hydrogen-passivated Si(100)-2×1 surface with a single H on every dimer atom, surface Si atom (bonded to H and 2 Si, and to S of the adsorbate; 0.1 Å above the adsorbate-free surface's top heavy atom; one of 2 alike) beside adsorbed atomic S, coverage = 0.85/nm2; PBEsol ΔSCF on r2SCAN+rVV10 geometries (remark: its lab check passed, but had no case like this; a bond of the surface opens); Si 2p3/2 core ionization energy (relative to the vacuum level of the surface with no adsorbate, calibrated using one experimental peak): 104.75 eV; binding energy offset of the silicon 2p3/2 photoemission peak from the substrate's own peak: 0.76 eV
dried amorphous SiO2, with strained, exposed Si and 1.4 free OH per nm², surface Si atom (bonded to 4 O, and to S of the adsorbate; 1.5 Å below the adsorbate-free surface's top heavy atom) beside intact adsorbed H2S, coverage 0.69 per nm²; HSE06 ΔSCF on r2SCAN+rVV10 geometries (remark: its lab check passed, but had no case like this; one small patch, and a learned potential made the glass; the surface is metastable, as it has a lower form); Si 2p3/2 core ionization energy (relative to the vacuum level of the surface with no adsorbate, calibrated using one experimental peak): 109.62 eV; binding energy offset of the silicon 2p3/2 photoemission peak from the substrate's own peak: 0.77 eV